Calculated properties

[RPBE on rescaled r2SCAN geometries] orthorhombic IrSi (#62), interstitial I atom (I(i)), I pushes one Si aside and takes its lattice position, HI/H2 atmosphere at 1 bar of each gas, barring compound formation (remark: not checked against measurements; the lowest interstitial has a host atom off its site, which may take a high barrier to reach; the small cell strains the interstitial, raising its energy): log₁₀ solubility of I (I/host atomic ratio) at 100 °C = -86.2, log₁₀ solubility of I (I/host atomic ratio) at 400 °C = -50.1, log₁₀ solubility of I (I/host atomic ratio) at 800 °C = -33.2